Computed values

Crystal; System; Theory; Remark; Electron affinity [eV]
indium(III) chloride; two-dimensional crystal; DFT (PBEsol); -; 4.2
In3SbTe6; two-dimensional crystal; optB86b-vdW; doubtful; 5.2
BiSbS3; sheet; DFT-LDA; -; 5.5
BiSbSe3; two-dimensional crystal, in-plane strain: -1%, biaxial; HSE06 hybrid DFT; doubtful; 4.6
Sn2GeSe6; sheet; DFT (PBEsol); -; 5.4
thallium(I) oxide; two-dimensional crystal, in-plane strain: +3%, biaxial; DFT (PBE); -; 3.5
Sb4SeTe5; sheet, +0.5% biaxial strain in its plane; DFT (PBE); -; 4.5
CaCdCl4; two-dimensional crystal, uniaxially strained in-plane by +3%, normal to a shortest lattice vector; r2SCAN meta-GGA; -; 3.8
WTeO; two-dimensional crystal; HSE06 hybrid DFT; -; 3.2
Ga2SeS; two-dimensional crystal, uniaxially strained by +2% along a shortest lattice vector, transverse dimensions unchanged; DFT (PBE); doubtful; 4.1
CaH2O2; two-dimensional crystal, in-plane strain: -3%, biaxial; HSE06@PBE; -; 1.0
GeSnCl4; two-dimensional crystal, cell parameters taken from CdSnCl4; DFT (PBEsol); -; 4.6
PbTiBr6; sheet, +3.2% uniaxial strain along a shortest lattice vector; DFT-LDA; -; 5.4
BiSbTe3; two-dimensional crystal, in-plane strain: +2.4%, biaxial; DFT (PBEsol); -; 4.7
Bi5SbSeTe8; sheet, +1% biaxial strain in its plane; HSE06@PBE; -; 4.5
antimony selenide; two-dimensional crystal; PBE+D3(BJ); -; 4.4
W2Se3S; sheet, +2.4% biaxial strain in its plane; r2SCAN meta-GGA; doubtful; 4.0
Bi2Se2Te; two-dimensional crystal, in-plane strain: -0.75%, biaxial; PBEsol+D3(BJ); -; 4.5
WMoSe4; two-dimensional crystal; DFT (PBEsol); -; 5.0
TiSTe; two-dimensional crystal, cell parameters taken from HfSTe; HSEsol; -; 4.7
Zr4S5Se3; two-dimensional crystal; DFT (PBE); -; 5.3
gallium(II) sulfide; two-dimensional crystal; PBE+D3(BJ); -; 3.8
GST124; two-dimensional crystal; r2SCAN meta-GGA; doubtful; 4.1
SnGeBi4Te8; two-dimensional crystal; DFT (PBEsol); doubtful; 4.9
LaOBiS2; sheet, +2% biaxial strain in its plane; RPBE; -; 4.4
zirconium nitride chloride; two-dimensional crystal; HSE06@PBE; -; 4.0
As4S3Se3; two-dimensional crystal, in-plane strain: +1%, biaxial; DFT (PBE); doubtful; 4.5
platinum diselenide; two-dimensional crystal; DFT-LDA; -; 4.6
aluminum chloride; two-dimensional crystal; DFT-LDA; -; 2.5
W3MoSe8; two-dimensional crystal, cell parameters taken from W3MoS8; DFT (PBEsol); -; 3.7
indium monofluoride; two-dimensional crystal; vdW-DF-cx; -; 2.6
PtPdS4; sheet; DFT (PBE); -; 5.1